Calculated properties

Compound & Case & Theory & Remark & Result \\
\hline
thermal ALD of Ru on Ru(0001) from Ru(MeCp)2, then CH3CH2I, then H2 & doses: 10 Pa for 2 s then 100 Pa for 10 s then 100 Pa for 10 s, with 5 s purges & a mean-field microkinetic model on rev-vdW-DF2 (worse than guessing on published processes) & this model missed its lab check; the model has no sink for the precursor's carbon, so any that stays limits growth; no growth of Ru, with solid C favoured; that may be false, as this functional puts deposition too far uphill & net Ru growth per cycle (100 °C) 0.00 atoms/nm²; net Ru growth per cycle (200 °C) 0.00 atoms/nm²; net Ru growth per cycle (300 °C) 0.00 atoms/nm²; net Ru growth per cycle (400 °C) 0.091 atoms/nm² \\
thermal ALD of RuSi on Ru/Si-terminated CsCl-type RuSi(110) from RuCp2, then SiHCl3, then H2 & doses: 10 Pa for 2 s then 100 Pa for 10 s then 100 Pa for 10 s, with 5 s purges & a mean-field microkinetic model on rev-vdW-DF2 (worse than guessing on published processes) & this model missed its lab check; growth from the precursor alone may be false; the model has no sink for the precursor's carbon, so any that stays limits growth; some by-products' volatility is assumed; no growth of RuSi; that may be false, as this functional puts deposition too far uphill & net Ru growth per cycle (100 °C) 0.00 atoms/nm²; net Si growth per cycle (100 °C) 0.00 atoms/nm² \\